Computed values

With DFT-r2SCAN, we obtain for interstitial H in amorphous In-Ga-Zn oxide (In:Ga:Zn = 1:3:2) (168-atom sample no. 4) (remark: a learned potential made the glass; not checked against measurements) a mean relative energy of all O-site configurations vs. the lowest-energy structure found, charge +1 of 0.95 eV and an energy scatter (1σ) over all O sites, charge +1 of 0.42 eV.
With DFT-r2SCAN, we obtain for H_i in a-In-Ga-O (In:Ga = 1:2) (180-atom sample no. 6) (remark: a learned potential made the glass; not checked against measurements) a mean relative energy of all O-site configurations vs. the lowest-energy structure found, charge +1 of 0.80 eV and an energy scatter (1σ) over all O sites, charge +1 of 0.35 eV.
With DFT-r2SCAN, we obtain for oxygen vacancy (V_O) in amorphous InGaZnO4 quenched at 270 K/ps (168-atom sample no. 7) (remark: a learned potential made the glass; not checked against measurements) a mean ΔE over all O sites (local relaxation only, reference: most stable form found), charge +2 of 1.86 eV and a σE over all O sites (q = +2, each only locally relaxed) of 0.77 eV.
Calculations on V_O in amorphous In-Ga-O (In:Ga = 2:1 at. ratio) (180-atom sample no. 6) with DFT-r2SCAN (remark: a learned potential made the glass; not checked against measurements) yield a mean ΔE over all O sites (local relaxation only, reference: most stable form found), charge +2 of 1.80 eV and a σE over all O sites (q = +2, each only locally relaxed) of 0.65 eV.